With r2SCAN-L, we obtain for Ta3Mo4 in I4/mmm, tetragonal (remark: doubtful: it includes the strain energy of another functional's geometry) a formation energy of -0.19 eV atom⁻¹. With r2SCAN, we obtain for NaSrSb in P63/mmc a formation energy of -0.95 eV atom⁻¹. With r2SCAN, we obtain for Ga6AlP6Sb in R3m, rhombohedral a formation energy of -0.47 eV atom⁻¹. With PBEsol, we obtain for La2Ir4GaSn3 in P-4m2, tetragonal a formation energy of -0.59 eV atom⁻¹. Calculations on SiSb3 in R-3m, rhombohedral with HSE06 (remark: doubtful: it includes the strain energy of another functional's geometry) yield a formation energy of 0.22 eV atom⁻¹. Calculations on VNbWRu3 in P4mm, tetragonal with LDA (remark: doubtful: it includes the strain energy of another functional's geometry) yield a formation energy of -0.07 eV atom⁻¹. With MS-PBEl, we obtain for TiV2MoO6 in R3, rhombohedral (remark: doubtful: it includes the strain energy of another functional's geometry) a formation energy of -2.25 eV atom⁻¹. Calculations on CdMg3S3Se in Pmm2, orthorhombic with HSE06 (remark: doubtful: it includes the strain energy of another functional's geometry) yield a formation energy of -1.31 eV atom⁻¹.